{"compound": "La2RuAl3", "space_group": "R-3m", "method": "DFT-r2SCAN", "quadrupole coupling size (Ru) [MHz]": 34.5, "highest NQR line (Ru) [MHz]": 10.4, "field gradient Vzz (Al) [×10²¹ V/m²]": 1.39, "field gradient's asymmetry (Al)": 0.98, "quadrupole coupling size (Al) [MHz]": 4.94, "highest NQR line (Al) [MHz]": 1.31}